DFT results

Calculations on monoclinic La4Zn4SiGe3 (C2) with r²SCAN (remark: doubtful: the cells may differ in a second way, such as a distortion that only some of them made, so their differences needn't come from the stated change) yield an energy of mixing from LaZnSi and LaZnGe in the I-4m2 structure of -0.132 meV/atom.